Calculated properties

rutile-type VF2, +1% biaxial strain in the (001) plane by PBE+U → softest optical mode frequency at q = 0 (negative if unstable) 71.23 cm-1